Within r2SCAN+rVV10, ScLa5Se6 (C2/m, no. 12) is found to have a volume of 26.8 Å^3/atom. ZnHf4C2S (P-6m2, no. 187) was studied in r²SCAN, where its imaginary part of the interband dielectric function at 3 eV equals 9.7 and its imaginary part of the interband dielectric function at 5 eV equals 7.0.